With r2SCAN+DMFT at 600 K with a fixed double counting, paramagnetic, we obtain for Nb3Fe20B6 (Fm-3m) a charge gap of the paramagnetic DMFT solution of 0.0 eV, a maximum instantaneous local moment along a single axis (DMFT) of 1.93 μB and a maximum persistent local magnetic moment along one axis in the paramagnetic state (DMFT) of 0.81 μB.